1. CdIn2Se4(101) [No. 121], t_film = 10.6 Å: revTPSS electron affinity 4.7 eV
2. C54 TiSi2 [Fddd], (100) surface, 5.9 Å film: DFT-PBEsol calculated E_gap 0.0 eV; vs experiment: bulk TiSi2 (face-centred orthorhombic, Fddd): band gap 0 eV (a metal, no gap)
3. Bi2ScSbSe2Te4, neutral tellurium monovacancy (next to 3 Bi, 2 Sb and 1 Sc) in a sheet, supercell of 20 atoms: DFT-PBE calculated E_LUMO − E_HOMO 0.000 eV
4. Ba2TiPbO6 [No. 225], strontium dopant on a barium site, on 1 of 6 sublattice sites: DFT-PBEsol unit cell dimension a 8.234 angstrom, average distance from the impurity site to the 12 nearest atoms 2.886 angstrom, lattice volume change on a per-atom basis -0.825 %